Simulation summary

## Zr2AgAl2 in P4/mbm
rev-vdW-DF2 results
density of states N(E) averaged over approximately EF ± 0.2 eV: 0.468 states/eV per atom

## TaW3SSe7 in Pm, no. 6, neutral Se vacancy (VSe) (site 2 of 7), calculated in a cell of 24 atoms
r2SCAN+rVV10 results
density of states N(E) averaged over approximately EF ± 0.4 eV: 0.194 states/eV per atom

## BaSrMn2F12 in R-3m, no. 166
r2SCAN results
bulk modulus K: 63 GPa

## AuCu2InSn4 in P-3m1, no. 164, Pd-for-Cu substitution (PdCu), 1 in every 8 substituted
HSE06 results
density of states N(E) averaged over approximately EF ± 0.4 eV: 0.370 states/eV per atom

## Ba3Ga2Si4(110) surface in C2/m, no. 12, 7.9 Å thick film
SOGGA results
remark: doubtful: it includes the strain energy of another functional's geometry
surface energy σ: 0.83 J/m^2

## Pt4CuSn(100) surface in C2/m, no. 12, 8.8 Å thick film
LDA results
remark: doubtful: it includes the strain energy of another functional's geometry
surface energy σ: 1.86 J/m^2

## rhombohedral bismuth ferrite in R3c, no. 161, Cl-for-O substitution (ClO), 1 in every 18 substituted
vdW-DF-cx results
remark: doubtful: it includes the strain energy of another functional's geometry
substitution energy: 2.33 eV

## Ni2Cu7 in P-62m, no. 189
PBEsol results
enthalpy of formation: 0.06 eV/atom

## Fe2CoNi3 in Cmmm, (010) surface, 10.4 Å film
r2SCAN+rVV10 results
remark: doubtful
degree of spin polarisation around EF: -56.88 %

## Zr4Ti2Ge3 in Amm2, no. 38
AM05 results
remark: doubtful: it includes the strain energy of another functional's geometry
enthalpy of formation: -0.63 eV/atom

## Y2Ir3PdGa4 in P-4m2, no. 115
r2SCAN results
density of states N(E) averaged over approximately EF ± 0.4 eV: 0.513 states/eV per atom

## TiCoSn(100) surface in Pnma, no. 62, 12.4 Å thick film
optPBE-vdW results
remark: doubtful: it includes the strain energy of another functional's geometry
surface energy σ: 1.57 J/m^2

## YZnSn in P6_3/mmc, no. 194, Ca-for-Y substitution (CaY) (next to 6 Zn), 1 in every 12 substituted
r2SCAN+D3(BJ)-ATM+SOC results
density of states N(E) averaged over approximately EF ± 0.4 eV: 0.141 states/eV per atom

## FePdNi3 in P-1
HSE06 results
net magnetic moment μ: 1.21 μB/atom

## NbVO5 in Pnma, no. 62, Ta-for-vanadium substitution (Ta_V), 1 in every 4 substituted
HSE06 results
remark: doubtful: it includes the strain energy of another functional's geometry
substitution energy: -1.10 eV

## Mg3CdZn2S6 in R3m, no. 160, neutral Zn vacancy (VZn) (site 1 of 2), supercell size: 48 atoms, reference: pure elements
LDA results
remark: doubtful: it includes the strain energy of another functional's geometry
energy of formation: 4.47 eV

## Sr2InAu3Sn4 in P-4m2, no. 115
r2SCAN results
V/N: 25.8 Å^3/atom

## InGa2P3 in C2, no. 5, neutral Ga vacancy (VGa) (site 1 of 2), supercell size: 36 atoms, reference: pure elements
PET-OMat-S (machine-learned potential) results
energy of formation: 4.19 eV

## In2TeSe in Cm, sheet, 2 layers
HSE06+D3 results
cleavage energy Ecl: 0.24 J/m^2

## La4IrZn3 in Fmmm, no. 69
PBEsol results
density of states N(E) averaged over approximately EF ± 0.4 eV: 0.764 states/eV per atom

## B11 TiAg(101) surface, 10.8 Å thick film
HISS results
vacuum work function: 4.16 eV

## AcLaTl2Te2Se2 in P2/m, no. 10
HSE06 results
ρ: 6.672 g/cm3
avg. NN distance rNN: 3.203 angstrom
lattice parameter a: 7.997 angstrom
unit-cell parameter b: 4.599 angstrom
lattice constant c: 8.446 angstrom
angle β between the conventional lattice vectors a and c: 107.9 deg

## LaPd2Al3 in P6/mmm, no. 191, In-for-Al substitution (InAl), In doping level: 16.7%
rMS-RPBEl results
density of states N(E) averaged over approximately EF ± 0.4 eV: 0.469 states/eV per atom

## VTaO4 in I-4m2, no. 119, Cd-for-vanadium substitution (Cd_V), 1 in every 5 substituted
TM results
density of states N(E) averaged over approximately EF ± 0.4 eV: 0.201 states/eV per atom
degree of spin polarisation around EF: 88.83 %
net spin magnetisation per cell: 6.954 Bohr magnetons
largest atomic spin magnetic moment: 1.599 Bohr magnetons

## NiCu3(001) surface in Pmmn, no. 59, 4.3 Å thick film
LDA results
calculated E_gap: 0.00 eV
expt.: bulk Cu0.75Ni0.25 (alloy, Fm-3m): band gap 0 eV (metallic, no gap)

## CaRhIrSn2 in P4/nmm
MACE-MPA-0 (machine-learned potential) results
Hill-averaged shear modulus GH: 16.31 GPa
Young's modulus (Voigt–Reuss–Hill average): 46.05 GPa
C11: 102.8 GPa
C12: 62.32 GPa
C13: 91.97 GPa
C33: 141.6 GPa

## yttrium orthoaluminate in Imma, no. 74
vdW-DF-cx results
directional harmonic mean hole mass ⟨1/mh*⟩⁻¹: 0.985 m_e

## ScPdSi in P31m, no. 157
r2SCAN+SOC results
density of states N(E) averaged over approximately EF ± 0.4 eV: 0.493 states/eV per atom

## Pb5Se2Te3 in Fmmm, Au substituting for Pb (next to 5 Se and 1 Te), 1 in 15
r2SCAN results
lattice parameter a: 6.447 angstrom
unit-cell parameter b: 6.402 angstrom
lattice constant c: 31.65 angstrom
mean distance between the dopant and its 6 nearest neighbours: 3.088 angstrom
volumetric strain based on volume per atom: -0.467 %

## CsTiSeS2(110) surface in P-1, no. 2, 13.7 Å thick film
HSEsol results
calculated direct band gap: 1.117 eV

## barium monosilicide(010) surface in Pnma, no. 62, 10.2 Å thick film
r2SCAN results
density of states N(E) averaged over approximately EF ± 0.2 eV: 0.801 states/eV per atom

## CaLaAgTe3(110) surface in P2_1/m, no. 11, 7.7 Å thick film
optB86b-vdW results
valence band maximum below the vacuum level: 4.59 eV